monoclinic GeSi₃O₈ in C2/m | r2SCAN meta-GGA | electron effective mass m*: 0.45 mₑ
antiperovskite Ca₃NSb | DFT (PBE) (remark: doubtful: the gap is so narrow that the bands may be inverted) | electron effective mass m*: 0.12 mₑ
monoclinic Ge₃Si₃N₈ in Pm, +3% strain along the [100] axis, no transverse cell relaxation | DFT (PBE) | electron effective mass m*: 0.35 mₑ
SrCaHf2O6 in Pmm2 | WC | electron effective mass m*: 0.73 mₑ
monoclinic BaB₂S₄ in Cc, +1.2% isotropic strain within the (100) plane | PBEsol+D3 (remark: doubtful: the k-points may have missed a band edge, or a crossing of bands) | electron effective mass m*: 1.24 mₑ
tetragonal Li₄AsH in I4₁/a, [001] axis strained uniaxially by -1.5% | revPBE | electron effective mass m*: 0.33 mₑ
orthorhombic YNbO₄ in Pmc2₁ | DFT (PBE) | electron effective mass m*: 2.96 mₑ
LaSc5Al2O12 in Cm | DFT (PBE) | electron effective mass m*: 3.45 mₑ
BiSb3Se3Te3, sheet | DFT (PBEsol) | electron effective mass m*: 0.10 mₑ
orthorhombic KCoO₂ in Cmme, -1% isotropic strain within the (110) plane | DFT (PBEsol) (remark: doubtful) | electron effective mass m*: 2.95 mₑ
orthorhombic BN in Fmm2, [100] axis strained uniaxially by -2.4% | rev-vdW-DF2 | electron effective mass m*: 0.46 mₑ
Sn3SiC4 in P-43m | DFT (PBEsol) (remark: doubtful) | electron effective mass m*: 1.22 mₑ
InGa2AlO6 in R3, -1% biaxial strain in the (0001) plane | DFT (PBE) | electron effective mass m*: 0.24 mₑ
cubic ZrSiO₄ in F4̄3m | DFT (PBE) | electron effective mass m*: 0.67 mₑ
monoclinic HfZrCl₄F₄ in P2 | GLLB-SC (remark: doubtful) | electron effective mass m*: 2.74 mₑ
monoclinic Li2ZrO3 in C2/c, -1% biaxial strain in the (001) plane | RPBE | electron effective mass m*: 0.76 mₑ
tetragonal SnSi₆C₇ in I4̄m2 | DFT (PBE) (remark: doubtful) | electron effective mass m*: 0.37 mₑ
monoclinic LaLuTaNbO₈ in P2, -1% isotropic strain within the (010) plane | LAK | electron effective mass m*: 2.98 mₑ
triclinic Mg₂Cd₂ZnHgTe₆ in P1 | DFT-LDA | electron effective mass m*: 0.08 mₑ
spinel Hf₃N₄ | DFT (PBE) | electron effective mass m*: 0.28 mₑ
trigonal BaCa₂Sb₂ in P3̄m1 | DFT (PBE) | electron effective mass m*: 0.46 mₑ
WMoSe₄, 2D form, both in-plane lattice constants changed by +2% | GLLB-SC | electron effective mass m*: 0.35 mₑ
high cristobalite (SiO₂), [001] axis strained uniaxially by +1.2% | DFT (PBE) | electron effective mass m*: 0.58 mₑ [measured: SiO2 (amorphous): electron mass 0.5 m_e (film, tunnelling effective mass, thermally grown thin oxide, Fowler-Nordheim tunnelling)]
tetragonal Hf₃TiO₈ in I4̄2m, [110] axis strained uniaxially by +1.2% | r2SCAN meta-GGA (remark: doubtful) | electron effective mass m*: 2.87 mₑ